HfVGa in Imma, no. 74, Ti_V center, on 1 of 12 sublattice sites
functional: optB88-vdW
density of states within about 0.4 eV of the Fermi level: 0.923 states/eV per atom

Ta2W2Mo in R-3m, no. 166, vanadium-for-tungsten substitution, on 1 of 14 sublattice sites
functional: r2SCAN+SOC
density of states within about 0.4 eV of the Fermi level: 0.622 states/eV per atom

FeRhCoGa in F-43m, no. 216, Zn_Ga center, on 1 of 8 sublattice sites
functional: PBEsol
remark: doubtful: the average over energy may be far from the value at the Fermi level itself, and can even change the other way
density of states within about 0.4 eV of the Fermi level: 0.682 states/eV per atom
spin polarisation near the Fermi level: -45.73 %

cubic Laves phase TiCo2, As_Ti center, on 1 of 8 sublattice sites
functional: PBEsol
density of states within about 0.4 eV of the Fermi level: 1.397 states/eV per atom
spin polarisation near the Fermi level: -10.41 %
net spin moment of the cell: 3.317 μB
largest spin moment on one atom: 0.312 μB

YRu2Zn2C in P4/mmm, no. 123, neutral H_i center, 24-atom supercell
functional: r2SCAN
density of states within about 0.4 eV of the Fermi level: 0.408 states/eV per atom

V3S4 in P63/m, no. 176, F_S center (6-fold site), on 1 of 16 sublattice sites
functional: HSE03
density of states within about 0.4 eV of the Fermi level: 0.293 states/eV per atom

Ta6AlGe in Pm-3, no. 200, neutral Al_Ge center, 32-atom supercell
functional: HSE06
density of states within about 0.4 eV of the Fermi level: 0.913 states/eV per atom

In8SeS3 in Cm, no. 8
functional: PBEsol
density of states within about 0.4 eV of the Fermi level: 0.273 states/eV per atom
highest zone-centre vibration of the computed cell: 193.8 cm⁻¹
energy of mixing from In2Se and In2S in the Cmcm structure: 2.692 meV/atom

W3AlO8 in P-1, no. 2
functional: HSE06
density of states within about 0.4 eV of the Fermi level: 0.206 states/eV per atom

WTi2VC4 in P-1, no. 2
functional: HSE06
density of states within about 0.4 eV of the Fermi level: 0.299 states/eV per atom

LaPdGa2Al4 in P4/mmm, no. 123, Au_Pd center, on 1 of 4 sublattice sites
functional: r2SCAN
density of states within about 0.4 eV of the Fermi level: 0.206 states/eV per atom

BaGaP2O8 in P-3, Sb substituting for P, 1 in 6
functional: r2SCAN+SOC
density of states within about 0.4 eV of the Fermi level: 0.681 states/eV per atom

Y3Ir7B2 in C2/m, no. 12, neutral V_Ir center (6-fold site), 36-atom supercell
functional: PBEsol
density of states within about 0.4 eV of the Fermi level: 0.711 states/eV per atom

AlB2-type MoB2, Sb_Mo center, on 1 of 18 sublattice sites
functional: HISS
density of states within about 0.4 eV of the Fermi level: 0.367 states/eV per atom

ZrAl2Si in I4/mmm, no. 139, Sn_Al center, on 1 of 18 sublattice sites
functional: r2SCAN
density of states within about 0.4 eV of the Fermi level: 0.350 states/eV per atom

BaScO3 in Pm-3m, no. 221, In_Sc center, on 1 of 8 sublattice sites
functional: r2SCAN+SOC
density of states within about 0.4 eV of the Fermi level: 0.951 states/eV per atom

rock-salt InP
functional: LDA
density of states within about 0.4 eV of the Fermi level: 0.477 states/eV per atom

SrGaSb in Pnma, no. 62
functional: AM05
density of states within about 0.4 eV of the Fermi level: 0.175 states/eV per atom

Sc2Pd9Te in P4/mmm, no. 123, Se_Te center, on 1 of 4 sublattice sites
functional: r2SCAN
density of states within about 0.4 eV of the Fermi level: 0.541 states/eV per atom

Mo3Si4 in I4/mmm, no. 139, neutral Si_Mo center (14-fold site), 35-atom supercell
functional: r2SCAN
density of states within about 0.4 eV of the Fermi level: 0.249 states/eV per atom

Mo2GaC MAX phase in P63/mmc
functional: r2SCAN-L
density of states within about 0.4 eV of the Fermi level: 0.592 states/eV per atom

HfSn3S7Te in P3m1, no. 156, Sc_Hf center, on 1 of 4 sublattice sites
functional: GAM
density of states within about 0.4 eV of the Fermi level: 0.195 states/eV per atom

fcc La in Fm-3m
functional: PBEsol
density of states within about 0.4 eV of the Fermi level: 1.570 states/eV per atom
shear modulus (Hill average): 21.80 GPa
Young's modulus (Hill average): 51.86 GPa
elastic constant C11: 47.53 GPa
elastic constant C12: 17.98 GPa
elastic constant C44: 28.30 GPa
experiment: C11 34.5 GPa (fcc, single crystal, 298 K, metastable fcc phase), C12 20.4 GPa (fcc, single crystal, 298 K, metastable fcc phase), C44 18 GPa (fcc, single crystal, 298 K, metastable fcc phase); La (P63/mmc): Young's modulus 37.9 GPa; La (α, dhcp, P63/mmc): shear modulus 14.3 GPa

tetragonal Pt3Al in P4/mbm, no. 127, Lu_Pt center (site 2 of 3), on 1 of 24 sublattice sites
functional: r2SCAN+D3(BJ)
density of states within about 0.4 eV of the Fermi level: 0.412 states/eV per atom